First-principles data

We ran rev-vdW-DF2 with spin-orbit coupling on a parallel bilayer of H-WTe2 on PtS2 in AbC BcB stacking (sites labeled bottom to top, uppercase for anions and lowercase for cations, strained to the same lattice parameter) (remark: not checked against measurements) and found that its calculated band gap is 0.28 eV.

When HCl/hydroxylated m-ZrO$_2$(-111), θ(HCl) = 3.0 nm⁻², bridging OH before adsorption 4.5 nm⁻² (simulation cell with a 1.33 nm² cross-section parallel to the surface) is calculated with r²SCAN+rVV10 (remark: a rebuilt layer, which a real surface needn't reach), the pre-modification mean Bader charge of surface O that becomes bonded to 1 added H is -1.27 e, the ⟨q$_{Bader}$⟩ after modification, surface O coordinated by 1 added H is -1.26 e, the d$_{bb}$(O–Zr), mean over intact back bonds, before modification, surface O bonded to 1 added H is 2.195 Å and the mean d(O–Zr) of intact back bonds, post-modification, surface O with 1 added H is 2.298 Å.